Computed values

* monoclinic Cu2Sr3Sb4 in C2/m, monoclinic: r²SCAN+rVV10 stiffness coefficient c44 15.9 GPa, stiffness coefficient c55 29.6 GPa, stiffness coefficient c66 16.6 GPa, stiffness coefficient c15 -1.4 GPa, stiffness coefficient c25 -14.9 GPa, stiffness coefficient c35 -7.5 GPa
* trigonal Ca2SrTe3 in P-3m1, trigonal: r²SCAN+rVV10 stiffness coefficient c11 71.9 GPa, stiffness coefficient c12 20.3 GPa, stiffness coefficient c13 27.2 GPa, stiffness coefficient c33 65.7 GPa, stiffness coefficient c44 33.2 GPa, stiffness coefficient c14 9.8 GPa
* orthorhombic SrGaO4B in Pccn, orthorhombic: r2SCAN meta-GGA stiffness coefficient c11 130 GPa, stiffness coefficient c12 70.8 GPa, stiffness coefficient c13 52.8 GPa, stiffness coefficient c22 89.1 GPa, stiffness coefficient c23 33.7 GPa, stiffness coefficient c33 149 GPa
* rhombohedral GaLiRb2F6 in R-3m, rhombohedral: r2SCAN meta-GGA stiffness coefficient c11 83.7 GPa, stiffness coefficient c12 30.0 GPa, stiffness coefficient c13 24.0 GPa, stiffness coefficient c33 98.1 GPa, stiffness coefficient c44 22.5 GPa, stiffness coefficient c14 2.8 GPa
* monoclinic La4GeBiSe2 in P2/m, monoclinic: r²SCAN+rVV10 stiffness coefficient c44 51.9 GPa, stiffness coefficient c55 50.3 GPa, stiffness coefficient c66 38.5 GPa, stiffness coefficient c15 -21.5 GPa, stiffness coefficient c25 18.6 GPa, stiffness coefficient c35 0.5 GPa
* monoclinic CuNiCa2 in P21/m, monoclinic: r2SCAN meta-GGA stiffness coefficient c44 26.8 GPa, stiffness coefficient c55 23.0 GPa, stiffness coefficient c66 26.8 GPa, stiffness coefficient c15 8.4 GPa, stiffness coefficient c25 -0.4 GPa, stiffness coefficient c35 -5.7 GPa
* monoclinic YbKSiS4 in P21, monoclinic: r2SCAN meta-GGA stiffness coefficient c44 9.1 GPa, stiffness coefficient c55 12.3 GPa, stiffness coefficient c66 18.8 GPa, stiffness coefficient c15 -8.4 GPa, stiffness coefficient c25 -0.7 GPa, stiffness coefficient c35 -0.7 GPa
* rhombohedral Zn16AgLa2 in R3m, rhombohedral: r2SCAN meta-GGA stiffness coefficient c11 157 GPa, stiffness coefficient c12 62.9 GPa, stiffness coefficient c13 46.3 GPa, stiffness coefficient c33 162 GPa, stiffness coefficient c44 49.0 GPa, stiffness coefficient c14 -2.8 GPa
* monoclinic Sc4C7 in P21/c, monoclinic: r2SCAN meta-GGA stiffness coefficient c11 248 GPa, stiffness coefficient c12 84.2 GPa, stiffness coefficient c13 55.6 GPa, stiffness coefficient c22 355 GPa, stiffness coefficient c23 73.4 GPa, stiffness coefficient c33 246 GPa
* ErCl3 in C2/m: r²SCAN+rVV10 stiffness coefficient c44 5.1 GPa, stiffness coefficient c55 5.2 GPa, stiffness coefficient c66 7.2 GPa, stiffness coefficient c15 -0.1 GPa, stiffness coefficient c25 -0.8 GPa, stiffness coefficient c35 -0.6 GPa
* monoclinic Ge2SeS in P21/m, monoclinic: r²SCAN+rVV10 stiffness coefficient c11 39.9 GPa, stiffness coefficient c12 36.7 GPa, stiffness coefficient c13 9.1 GPa, stiffness coefficient c22 97.3 GPa, stiffness coefficient c23 14.1 GPa, stiffness coefficient c33 47.8 GPa
* orthorhombic RuMoP in Pnma, orthorhombic: r2SCAN meta-GGA stiffness coefficient c44 135 GPa, stiffness coefficient c55 126 GPa, stiffness coefficient c66 151 GPa
* CrRu5 in Amm2: r2SCAN meta-GGA stiffness coefficient c11 576 GPa, stiffness coefficient c12 152 GPa, stiffness coefficient c13 156 GPa, stiffness coefficient c22 527 GPa, stiffness coefficient c23 173 GPa, stiffness coefficient c33 512 GPa
* Y6PdSe5 in C2/m: r2SCAN meta-GGA stiffness coefficient c11 127 GPa, stiffness coefficient c12 37.0 GPa, stiffness coefficient c13 51.8 GPa, stiffness coefficient c22 129 GPa, stiffness coefficient c23 52.2 GPa, stiffness coefficient c33 113 GPa
* monoclinic Sc6P3TeS2 in C2/m, monoclinic: r2SCAN meta-GGA stiffness coefficient c46 -7.2 GPa
* rhombohedral Bi2Sr3Se6 in R-3m, rhombohedral: r²SCAN+rVV10 stiffness coefficient c11 83.7 GPa, stiffness coefficient c12 23.1 GPa, stiffness coefficient c13 25.0 GPa, stiffness coefficient c33 49.3 GPa, stiffness coefficient c44 27.6 GPa, stiffness coefficient c14 -12.3 GPa